Simulation summary

[ωB97X-D3(BJ)] gaseous IrH(SiCl3)(MeCp): permanent dipole moment = 4.33 D
[PBEsol] Mg,W-codoped polar orthorhombic Hf0.5Zr0.5O2 (Pca2₁) with 6.25% Mg and 6.25% W on the cation sites, all stresses relaxed to zero, one SQS model Hf14Zr14Mg2W2O64, homogeneous (not domain-wall) switching with polar and spacer layers swapped (remark: the same calculation in r2SCAN+rVV10 missed its lab check; another path to the same state is lower; real films switch at far lower fields): intrinsic coercive field for forward switching, from the steepest slope of the energy path = 12.5 MV/cm, backward intrinsic coercive field (maximum-slope estimate from the switching path) = 11.8 MV/cm